Q: What does PBEsol give for cubic SnTi3 [Pm-3m] (biaxial ε∥ = -0.8%, (001) plane) (remark: doubtful)?
A: The average vF is 1.914 10⁵ m/s.

Task: estimate the LAK result for fluorite-type titanium(II) hydride (ε_[110] = +2%, uniaxial) (remark: doubtful).
Answer: average vF 2.539 10⁵ m/s

Task: estimate the r2SCAN+SOC result for tetragonal SnHf2 [I4/mmm] (biaxial ε∥ = -1.5%, (001) plane).
Answer: average vF 3.258 10⁵ m/s, E_strain 6.595 meV per atom and mean in-plane normal stress in the tension-positive convention -3.305 GPa

Q: What does LDA+SOC give for tetragonal PtPd2Yb [P4/mmm] (+1.6% (001) biaxial strain, out-of-plane dimension fixed)?
A: The average vF is 0.643 10⁵ m/s, the E_strain is 9.361 meV per atom and the mean in-plane normal stress in the tension-positive convention is 5.636 GPa.

Q: What does HSE06 give for tetragonal InOsHf2 [P4/mmm] (at the lattice parameters of Hf2FeIn) (remark: doubtful)?
A: The average vF is 3.901 10⁵ m/s.

Task: estimate the optB86b-vdW result for cubic MgCu3 [Pm-3m] (at the lattice parameters of Cu3Ag) (remark: doubtful).
Answer: average vF 10.53 10⁵ m/s

Task: estimate the LDA result for trigonal In2NiAu [P3m1] (remark: doubtful).
Answer: average vF 5.410 10⁵ m/s

Task: estimate the BEEF-vdW result for rhombohedral Eu2PBr [R-3m].
Answer: average vF 0.495 10⁵ m/s, spin polarization ratio near the Fermi energy 98.20 % and largest local magnetic moment (spin contribution) 6.616 Bohr magnetons

Q: What does BEEF-vdW give for tetragonal CuAg [P4/mmm] (remark: doubtful)?
A: The average vF is 11.73 10⁵ m/s.

Q: What does OFR2 give for orthorhombic RhIrMoTa [Pmmm] (remark: doubtful)?
A: The average vF is 5.573 10⁵ m/s.

Q: What does LDA give for hexagonal palladium monosulfide [P63/mmc] (biaxial ε∥ = +2%, (0001) plane) (remark: doubtful)?
A: The average vF is 3.800 10⁵ m/s.

Q: What does PBEsol give for B2 yttrium(III) phosphide (remark: doubtful)?
A: The average vF is 3.751 10⁵ m/s.